cubic cobalt disilicide (Fm-3m, no. 225), He at an interstitial site, helium pressure of 1 bar, provided no compound is formed by RPBE on rescaled r2SCAN geometries (remark: not checked against measurements) -> log10 of the solubility in He atoms per host atom (100 °C) -35.9, log10 of the solubility in He atoms per host atom (400 °C) -23.0, log10 of the solubility in He atoms per host atom (800 °C) -17.1
tetragonal Ru2Al3 (I4/mmm, no. 139), He at an interstitial site, helium pressure of 1 bar, provided no compound is formed by RPBE on rescaled r2SCAN geometries (remark: not checked against measurements) -> log10 of the solubility in He atoms per host atom (100 °C) -65.5, log10 of the solubility in He atoms per host atom (400 °C) -39.3, log10 of the solubility in He atoms per host atom (800 °C) -27.0